MoO3-II [P21/m], +1.5% uniaxial strain along [001]; optB88-vdW; energy difference ΔE with respect to the unstrained lattice 0.389 meV/atom; longitudinal stress in uniaxial tension (+) or compression (−) 0.400 GPa
Ga3AlP2Sb2 [Cmm2], +4.5% uniaxial strain along [001], other dimensions held; SevenNet-0 (machine-learned potential); energy difference ΔE with respect to the unstrained lattice 12.67 meV/atom; longitudinal stress in uniaxial tension (+) or compression (−) 3.487 GPa
rutile SnO2, (100) biaxial strain, ε = -1%; r2SCAN meta-GGA; energy difference ΔE with respect to the unstrained lattice 2.399 meV/atom; average in-plane stress (tensile positive) -2.921 GPa
rhombohedral WS2, (0001) biaxial strain, ε = +3%; DFT-LDA; energy difference ΔE with respect to the unstrained lattice 28.02 meV/atom; average in-plane stress (tensile positive) 8.553 GPa